First-principles data

Crystal; Symmetry; System; Functional; Remark; Result
orthorhombic Nb2V3Ru3; Cmmm; -; r2SCAN meta-GGA; -; density of states within about 0.2 eV of the Fermi energy 0.783 states/eV per atom
tetragonal TiCo4Ge3; I4/mmm; at 9 GPa; r2SCAN meta-GGA; doubtful; cell volume per atom 11.7 Å3/atom
CO2; Pbcn; at 1 GPa; vdW-DF2; -; CBM effective mass 0.72 m0
rhombohedral TiBi2AlO6; R3; -; MACE-MPA-0 (machine-learned potential); -; "elastic stiffness coefficient c44 40.04 GPa; polycrystalline Poisson's ratio ν (Hill average) 0.334; longitudinal sound velocity v_l (polycrystalline) 4.589 km s⁻¹; polycrystalline transverse sound velocity 2.292 km s⁻¹; elastic-constant Debye temperature T_D 333.9 K"
hexagonal Fe4SnC2Se; P-6m2; -; PBEsol+SOC; -; net magnetic moment μ 0.58 μB/atom
Pb4Bi4Se5Te5; Pm; +1.6% biaxial strain in the (001) plane; r²SCAN+rVV10; -; "ΔE vs. the undeformed cell 3.510 meV per atom; ⟨σ_∥⟩ (tension positive) 1.102 GPa"
tetragonal Ti2NiLi5; I4/mmm; -; AM05; -; density of states within about 0.2 eV of the Fermi energy 0.759 states/eV per atom
hematophanite (Pb4Fe3O8Cl); -; at 12 GPa; HSE06 hybrid DFT; -; net magnetic moment μ 0.69 μB/atom